Calculated properties

At the HSE06@PBE level, the SrSnS3 (010) surface [Pnma] (t_film = 7.7 Å) shows a calculated Eg of 1.92 eV.